First-principles data

* bare W(110), reaction [CH3S]* + MoCl5 → Cl* + [CH3S]MoCl4* at a full inhibitor layer of methanethiol (bound by MeSH → CH3S* + ½ H2; 8.1 per nm²), 1.48 nm² cell, gas at 10 Pa: transition-state theory on rev-vdW-DF2//r²SCAN+rVV10 (remark: not checked against measurements; a lower path may exist; a product has no bond to the surface, and might desorb; each molecule is taken to wait as the bound ion; from a constrained structure, not a true saddle; with estimated vibrations) log10 of the reverse rate constant in s⁻¹ at 400 °C -5.9
* amorphous HfO2 with 6.7 OH per 100 Å² of surface, reaction [C11H19O2]* + HfCl4 → Cl* + [C11H19O2]HfCl3* at a full inhibitor layer of 2,2,6,6-tetramethyl-3,5-heptanedione (enol) (bound by Hthd + OH* → C11H19O2* + H2O; 1.7 per nm²), 1.19 nm² cell, gas at 10 Pa: transition-state theory on rev-vdW-DF2//r²SCAN+rVV10 (remark: not checked against measurements; an unconfirmed saddle; in the adsorbed product the ligand only bridges to the surface; one patch of a glass that a learned potential made; with estimated vibrations) log10 of the reverse rate constant in s⁻¹ at 250 °C 4.6
* amorphous Si3N4 with 4.3 NH2 and 4.3 NH per nm², reaction N-H* + PCl3 → N-PCl2* + HCl, 1.16 nm² cell, gas at 10 Pa: transition-state theory on optB88-vdW//r²SCAN+rVV10 (remark: r2SCAN+rVV10 missed its lab check on sticking probabilities; its edge-sharing tetrahedra may be unusually reactive; one patch of a glass that a learned potential made; the adsorbed by-product has given its proton to another atom; the slab has a lower form) log10 of the reverse rate constant in s⁻¹ at 250 °C -0.4
* clean (0001) surface of ruthenium, reaction Ru(tmm)(CO)3 → Ru(tmm)(CO)2* + CO* (Ru(tmm)(CO)3 = tricarbonyl(trimethylenemethane)ruthenium) at a full inhibitor layer of benzotriazole (bound by benzotriazole → C6H5N3*; 1.9 per nm²), less one molecule per cell,, 1.57 nm² cell, gas at 10 Pa: transition-state theory on optB88-vdW//r²SCAN+rVV10 (remark: not checked against measurements; with estimated vibrations) log10 of the reverse rate constant in s⁻¹ at 250 °C 10.9, base-10 logarithm of the per-site forward rate in s⁻¹ at 250 °C, assuming no reverse reaction 4.2
* clean TiN(100), reaction RuCp2 → C10H9Ru* + H* (by C-H scission, on the surface's metal atoms; RuCp2 = bis(cyclopentadienyl)ruthenium) at a full inhibitor layer of bis(dimethylamino)dimethylsilane (bound by SiMe2(NMe2)2 → SiC4H12N* + C2H6N*; 1.1 per nm²), less one molecule per cell,, 1.78 nm² cell, gas at 10 Pa: transition-state theory on rev-vdW-DF2//r²SCAN+rVV10 (remark: not checked against measurements; an unconfirmed saddle; other bonds change too; with estimated vibrations) log10 of the reverse rate constant in s⁻¹ at 250 °C 10.1
* clean (111) surface of copper, reaction HfCp(NMe2)3 → C11H22HfN3* + H* (by C-H scission; HfCp(NMe2)3 = (cyclopentadienyl)tris(dimethylamido)hafnium) at a full inhibitor layer of pyrrole (bound by pyrrole → C4H4N* + ½ H2; 4.0 per nm²), less one molecule per cell,, 1.48 nm² cell, gas at 10 Pa: transition-state theory on rev-vdW-DF2//r²SCAN+rVV10 (remark: not checked against measurements; a product has no bond to the surface, and might desorb; with estimated vibrations) log10 of the reverse rate constant in s⁻¹ at 250 °C 10.6
* OH-terminated a-SiO2 (4.1 groups/nm²) following O–H* + Mo[N(CH3)2]4(g) → O–Mo[N(CH3)2]3* + HN(CH3)2(g), reaction Mo(NMe2)3* + H2 → MoH(NMe2)2* + HNMe2, 1.45 nm² cell, gas at 10 Pa: transition-state theory on HSE06-D3(BJ)//r²SCAN+rVV10 (remark: not checked against measurements; a structure isn't fully relaxed; one patch of a glass that a learned potential made; the slab has a lower form) log10 of the reverse rate constant in s⁻¹ at 250 °C 8.7, base-10 logarithm of the reactive sticking coefficient, 250 °C -11.6
* bare Mo(110), reaction RuCp2 → C10H9Ru* + H* (by C-H scission; RuCp2 = bis(cyclopentadienyl)ruthenium), 1.12 nm² cell, gas at 10 Pa: transition-state theory on optB88-vdW//r²SCAN+rVV10 (remark: r2SCAN+rVV10 missed its lab check on sticking probabilities; crowded by its periodic images) log10 of the reverse rate constant in s⁻¹ at 250 °C 4.2, base-10 logarithm of the reactive sticking coefficient, 250 °C 0.0